r²SCAN predicts that a (110) slab of AuBiPd$_{2}$ (space group Fm$\bar{3}$m) (4.6 Å thin film) (remark: doubtful) has an electronic DOS in a window of about ±0.2 eV centered on the Fermi energy of 0.668 states/eV per atom.

HSE06 gives Co$_{3}$Fe$_{2}$Mn (space group P4/mmm) an electronic DOS in a window of about ±0.2 eV centered on the Fermi energy of 0.179 states/eV per atom, a spin polarization near E$_{F}$ of 1.95 % and a maximum spin magnetic moment on a single atom of 3.590 μB.

r²SCAN predicts that Ag$_{2}$BaSn$_{2}$ (space group I4/mmm) has an electronic DOS in a window of about ±0.2 eV centered on the Fermi energy of 0.351 states/eV per atom.

v2-sregTM predicts that CHf$_{3}$N$_{2}$Nb (space group Imm2) has an electronic DOS in a window of about ±0.2 eV centered on the Fermi energy of 0.431 states/eV per atom.

r2SCAN+SOC predicts that Nb$_{3}$Ta$_{2}$Zr (space group P4/mmm) has an electronic DOS in a window of about ±0.2 eV centered on the Fermi energy of 1.472 states/eV per atom.

r²SCAN gives a (110) slab of Cr$_{4}$V$_{5}$Zn (space group P4/mmm) (8.2 Å thin film) an electronic DOS in a window of about ±0.2 eV centered on the Fermi energy of 0.905 states/eV per atom.

HSE06 gives a (110) slab of PtRh (space group I4$_{1}$/amd) (6.8 Å thin film) an electronic DOS in a window of about ±0.2 eV centered on the Fermi energy of 0.844 states/eV per atom.

HISS predicts that the (110) surface of IrCoGa2 (space group P4/mmm) (6.3 Å film) has an electronic DOS in a window of about ±0.2 eV centered on the Fermi energy of 0.251 states/eV per atom, a spin polarization near E$_{F}$ of -2.75 % and a maximum spin magnetic moment on a single atom of 1.852 μB.

HSE06+D3(BJ) predicts that a freestanding sheet of silver(II) hexafluoroantimonate (space group P$\bar{1}$) (2 layers thick) has an electronic DOS in a window of about ±0.2 eV centered on the Fermi energy of 0.258 states/eV per atom.

HSE06 predicts that a (11$\bar{2}$0) slab of FeIr$_{2}$Pd (space group R3m) (5.4 Å thin film) has an electronic DOS in a window of about ±0.2 eV centered on the Fermi energy of 0.509 states/eV per atom, a spin polarization near E$_{F}$ of 8.18 % and a maximum spin magnetic moment on a single atom of 3.419 μB.

SOGGA predicts that Ca$_{2}$InIr$_{2}$Sn$_{3}$ (space group Cm) has an electronic DOS in a window of about ±0.2 eV centered on the Fermi energy of 0.405 states/eV per atom.

HSE12 predicts that a (100) slab of Al$_{3}$MoTi$_{2}$ (space group Cmmm) (6.1 Å thin film) has an electronic DOS in a window of about ±0.2 eV centered on the Fermi energy of 0.344 states/eV per atom.

HSE12 predicts that a (10$\bar{1}$0) slab of Al$_{3}$Ga$_{2}$PtSc$_{3}$ (space group P$\bar{6}$2m) (17.3 Å thin film) has an electronic DOS in a window of about ±0.2 eV centered on the Fermi energy of 0.285 states/eV per atom.

HSE06 predicts that a (110) slab of AgCu$_{2}$Pt (space group P4/mmm) (5.9 Å thin film) (remark: doubtful) has an electronic DOS in a window of about ±0.2 eV centered on the Fermi energy of 0.272 states/eV per atom.

LDA predicts that the (010) surface of WPt2 (space group Immm) (9.9 Å film) has an electronic DOS in a window of about ±0.2 eV centered on the Fermi energy of 0.850 states/eV per atom.

PBEsol predicts that a (100) slab of GeIn$_{5}$ (space group Cmmm) (10.6 Å thin film) has an electronic DOS in a window of about ±0.2 eV centered on the Fermi energy of 0.452 states/eV per atom.

HSE06 gives a (110) slab of CuGaIrPd (space group F$\bar{4}$3m) (10.6 Å thin film) an electronic DOS in a window of about ±0.2 eV centered on the Fermi energy of 0.318 states/eV per atom.

PBEsol gives a (10$\bar{1}$1) slab of μ-phase Fe$_{6}$Ta$_{7}$ (12.5 Å thin film) an electronic DOS in a window of about ±0.2 eV centered on the Fermi energy of 1.273 states/eV per atom, a spin polarization near E$_{F}$ of -13.54 % and a maximum spin magnetic moment on a single atom of 2.171 μB.

EV93 gives a (010) slab of AuNi$_{3}$Sn$_{3}$ (space group Cm) (10.0 Å thin film) an electronic DOS in a window of about ±0.2 eV centered on the Fermi energy of 0.636 states/eV per atom.

PBEsol predicts that the (010) surface of TiWNi2Si2 (space group P21/m) (3.6 Å film) has an electronic DOS in a window of about ±0.2 eV centered on the Fermi energy of 0.943 states/eV per atom.

r²SCAN predicts that a (001) slab of Fe$_{4}$Ga$_{4}$Y$_{3}$ (space group I$\bar{4}$3m) (3.6 Å thin film) has an electronic DOS in a window of about ±0.2 eV centered on the Fermi energy of 0.838 states/eV per atom, a spin polarization near E$_{F}$ of 1.52 % and a maximum spin magnetic moment on a single atom of 2.594 μB.

HSE06 gives CN$_{2}$Zr$_{6}$ (space group P$\bar{3}$1m) an electronic DOS in a window of about ±0.2 eV centered on the Fermi energy of 0.745 states/eV per atom.

HSE06 predicts that GaNi$_{2}$Sc$_{4}$Zn (space group R$\bar{3}$m) has an electronic DOS in a window of about ±0.2 eV centered on the Fermi energy of 0.510 states/eV per atom.

r2SCAN+rVV10 gives a (11$\bar{2}$0) slab of PtSrZn (space group P$\bar{6}$m2) (4.3 Å thin film) (remark: doubtful) an electronic DOS in a window of about ±0.2 eV centered on the Fermi energy of 0.348 states/eV per atom.